Simulation summary

| compound | system | method | remark | result |
|---|---|---|---|---|
| SiF₃I* dissociation to SiF₃* + I* on the NiSi(111) surface exposing both Ni and Si | - | optB88-vdW//rev-vdW-DF2 | the same calculation in rev-vdW-DF2 missed its lab check | activation barrier from the adsorbed reactant 0.33 eV; energy of the transition state relative to the gas-phase reactant -0.14 eV |
| reaction Rh(cod)(Cp)* → Rh(cod)* + (Cp)* on Rh(111) | cod: 1,5-cyclooctadiene | rev-vdW-DF2 | this method missed its lab check; the path may rise further; only an estimate, as no saddle converged | activation barrier from the adsorbed reactant 0.47 eV; energy of the transition state relative to the gas-phase reactant -1.07 eV |
| the reaction Ru(chd)(CO)3* → Ru(cyclo[CH2CHCHCHCHCH])(CO)3* + H* on Ru(0001) precovered with 3.8 NH per nm² | 1.59 nm² cell, chd: 1,3-cyclohexadiene | RPBE//rev-vdW-DF2 | - | activation barrier from the adsorbed reactant 1.01 eV; energy of the transition state relative to the gas-phase reactant 0.46 eV; energy of the transition state less that on the clean surface, both relative to the gas 0.74 eV |
| the reaction Al(CH2CHCH2)(CH3)* → Al(CH2CHCH2)* + CH3* on Al/Rh-terminated RhAl(110) | - | r²SCAN+rVV10//rev-vdW-DF2 | the same calculation in rev-vdW-DF2 missed its lab check | activation barrier from the adsorbed reactant 1.05 eV |
| reaction W((CH3)3CN)* → W(CH3C(CH2)(CH3)N)* + H* on W(110) | - | r²SCAN+rVV10//rev-vdW-DF2 | the same calculation in rev-vdW-DF2 missed its lab check; a bond is so stretched that an adsorbate may be little more than its pieces; a ligand is bound by another atom than usual; the barrier may be far too high, as the path may not begin at the reactant's lowest pose | activation barrier from the adsorbed reactant 1.32 eV |
| the reaction Mo(N(CH3)2)* → Mo* + N(CH3)2* on Mo(110) | - | r²SCAN+rVV10//rev-vdW-DF2 | the same calculation in rev-vdW-DF2 missed its lab check | activation barrier from the adsorbed reactant 0.46 eV |
| elementary step Mo(NH)(PF₃)₃* → Mo(PF₃)₃* + NH* on the Mo/N termination of β-Mo₂N(001) | - | RPBE//rev-vdW-DF2 | - | activation barrier from the adsorbed reactant 0.42 eV |
| conversion of an adsorbed C6 ring into an adsorbed C6 chain on the Al termination of RuAl(100) | chain-C6: a chain of bare carbon atoms, ring-C6: a ring of bare carbon atoms | RPBE//rev-vdW-DF2 | - | activation barrier from the adsorbed reactant 0.22 eV |
| CH₃CHCH₂* → CH₃CHCH* + H* on Ir(111) | - | r²SCAN+rVV10//rev-vdW-DF2 | the same calculation in rev-vdW-DF2 missed its lab check | activation barrier from the adsorbed reactant 0.17 eV; energy of the transition state relative to the gas-phase reactant -1.42 eV |
| cyclo[CH(SiCl)CHCHCHCH](ads) → Cp(ads) + SiCl(ads) on the Si-terminated (111) surface of C54-TiSi₂ | - | RPBE//rev-vdW-DF2 | - | activation barrier from the adsorbed reactant 0.68 eV |
| the reaction cyclo[CH2CH2CH2CH2CH2CH2CH2CH]* → cyclo[CH2CH2CH2CH2CH2CH2CHCH]* + H* on Cu(111) | - | rev-vdW-DF2 | this method missed its lab check | activation barrier from the adsorbed reactant 0.55 eV |
| reaction C2H6* → 2 CH3* on Al-terminated θ-CuAl2(001) | - | r²SCAN+rVV10//rev-vdW-DF2 | the same calculation in rev-vdW-DF2 missed its lab check | activation barrier from the adsorbed reactant 2.92 eV; energy of the transition state relative to the gas-phase reactant 2.72 eV |
| elementary step CH₂C(CH₂)NH* → CH₂C(CH₂)N* + H* on the Ni-terminated (100) surface of δ-Ni₂Si (axes b < a < c) | - | RPBE//rev-vdW-DF2 | - | activation barrier from the adsorbed reactant 1.27 eV |
| reaction Mo((CH3)3CN)(N(CH3)2)2* → Mo(N(CH3)2)2* + (CH3)3CN* on Si-terminated hexagonal MoSi2(10-11) | - | r²SCAN+rVV10//rev-vdW-DF2 | the same calculation in rev-vdW-DF2 missed its lab check; the saddle has no imaginary mode on a rigid slab | activation barrier from the adsorbed reactant 0.51 eV |
| the reaction Ti(NH3)Cl4* → TiCl4* + NH3* on N/Ti-terminated TiN(100) | - | r²SCAN+rVV10//rev-vdW-DF2 | the same calculation in rev-vdW-DF2 missed its lab check; only an estimate, as no saddle converged | activation barrier from the adsorbed reactant 0.98 eV |
| AlFI* dissociation to AlI* + F* on the NiAl(110) surface exposing both Al and Ni | - | rev-vdW-DF2 | this method missed its lab check | activation barrier from the adsorbed reactant 0.76 eV |
| dissociation of adsorbed Al(CH₃)ClI into Al(CH₃)Cl* and I* on Al-terminated Al₃Ta(110) | - | r²SCAN+rVV10//rev-vdW-DF2 | the same calculation in rev-vdW-DF2 missed its lab check | activation barrier from the adsorbed reactant 0.40 eV; energy of the transition state relative to the gas-phase reactant -1.83 eV |
| SiI₃OC(CH₃)(CHC(CH₃)(O))* → acac* + SiI₃* on the Ru/Si-terminated (110) surface of CsCl-type RuSi | acac: acetylacetonate | optB88-vdW//rev-vdW-DF2 | the same calculation in rev-vdW-DF2 missed its lab check; a lower, chelated state may have been missed; it probably has a faster way to split; only an estimate, as no saddle converged | activation barrier from the adsorbed reactant 0.68 eV |
| WO₂Cl₂* → WO₂Cl* + Cl* on the Si-terminated tetragonal WSi₂(112) surface | - | optB88-vdW//rev-vdW-DF2 | the same calculation in rev-vdW-DF2 missed its lab check; it probably has a faster way to split | activation barrier from the adsorbed reactant 0.74 eV; energy of the transition state relative to the gas-phase reactant -2.23 eV |
| the reaction Al(C2H5)2F* → Al(C2H5)2* + F* on Al-terminated γ-TiAl(110) | - | rev-vdW-DF2 | this method missed its lab check; a reactant or product has no intact minimum | activation barrier from the adsorbed reactant 0.50 eV; energy of the transition state relative to the gas-phase reactant -1.09 eV |
| CH₃OH* dissociation to CH₃O* + H* on the CoSi₂(110) surface exposing both Co and Si | - | r²SCAN+rVV10//rev-vdW-DF2 | the same calculation in rev-vdW-DF2 missed its lab check | activation barrier from the adsorbed reactant 0.51 eV; energy of the transition state relative to the gas-phase reactant -0.28 eV |
| Br transfer from Al(N(CH₃)₂)2Br* to the Al/Sc-terminated Al₃Sc(111) surface to give Al(N(CH₃)₂)2* and Br* | - | rev-vdW-DF2 | this method missed its lab check | activation barrier from the adsorbed reactant 0.27 eV; energy of the transition state relative to the gas-phase reactant -1.88 eV |
| CNH₂* dissociation to CNH* + H* on Si-terminated PtSi(011) (cell axes ordered b < a < c) | - | rev-vdW-DF2 | this method missed its lab check; the surface itself rearranges | activation barrier from the adsorbed reactant 0.96 eV |
| the reaction Al(CH3)ClF* → AlClF* + CH3* on Al-terminated Al3Ti(110) | - | RPBE//rev-vdW-DF2 | - | activation barrier from the adsorbed reactant 0.41 eV; energy of the transition state relative to the gas-phase reactant -0.65 eV |